Simulation summary

ωB97M-V//r²SCAN+rVV10 gives the reaction N-H* + Ru(PhEt)(Et-chd) → N-Ru(PhEt)(Et-chd·H)* (Ru(PhEt)(Et-chd) = (1-ethyl-1,4-cyclohexadiene)(ethylbenzene)ruthenium) on amorphous Si3N4 surface with 4.3 NH2 nm⁻² and 4.3 NH nm⁻² (1.16 nm² periodic slab model) (remark: not checked against measurements; its edge-sharing tetrahedra may be unusually reactive; one patch of a glass that a learned potential made; the path runs on past a lower product; the slab has a lower form) a ΔE_r for forming the adsorbed products from the non-interacting reactants of 0.87 eV.

rev-vdW-DF2//r²SCAN+rVV10 gives the reaction O-H* + RuCpEt(CO)2 → O-Ru(C5H5)(CO)2* + C2H6 (RuCpEt(CO)2 = dicarbonyl(cyclopentadienyl)(ethyl)ruthenium) on TiN(111) capped by 1 ML O in the next-layer N positions, with one in three O bearing H (0.93 nm² periodic slab model) (remark: not checked against measurements; a structure isn't fully relaxed; the gaseous product is hardly bound there) a ΔE_r for forming the adsorbed products from the non-interacting reactants of 0.19 eV.

rev-vdW-DF2//r²SCAN+rVV10 gives the reaction O-H* + SiHCl3 → O-SiCl3* + H2 on amorphous SiO2 with 4.1 OH per nm² (1.45 nm² cell) (remark: not checked against measurements; one patch of a glass that a learned potential made; the slab has a lower form) a ΔE_r for forming the adsorbed products from the non-interacting reactants of -1.07 eV, a reaction energy to the fully separated products, referenced to the separated reactants of -1.02 eV and an E_des of the gaseous product of 0.05 eV.

r²SCAN+rVV10//rev-vdW-DF2 gives Ti(CH3CH(CH2)CH3)I3(ad) → TiI3(ad) + CH3CH(CH2)CH3(ad) on Al3Ti(110) (Al-terminated) (remark: this method puts whole depositions too far uphill; may include the slab's own magnetism) a reaction energy with each species adsorbed separately of 0.02 eV.

optB88-vdW//rev-vdW-DF2 predicts that the reaction CH3C* → CH3* + C* on Si-terminated tetragonal MoSi2(112) (remark: not checked against measurements; the surface itself rearranges) has a reaction energy with each species adsorbed separately of 0.46 eV.

r²SCAN+rVV10//rev-vdW-DF2 predicts that dissociation of adsorbed OSiO into adsorbed SiO and an adsorbed O atom on Al-terminated γ-TiAl(110) (remark: not checked against measurements; the slab's lower magnetic state isn't used) has a reaction energy with each species adsorbed separately of -0.37 eV.

optB88-vdW//rev-vdW-DF2 predicts that the reaction Al(hfac)Cl* → AlCl* + hfac* on Al-terminated θ-CuAl2(001) (hfac: hexafluoroacetylacetonate) (remark: this method puts whole depositions too far uphill; the surface itself rearranges) has a reaction energy with each species adsorbed separately of 0.27 eV.

rev-vdW-DF2 predicts that CH2OH(ad) → CHOH(ad) + H(ad) on β-Mo2N(001) (Mo/N-terminated) (remark: not checked against measurements; the program warned about an electronic state) has a reaction energy with each species adsorbed separately of 0.07 eV.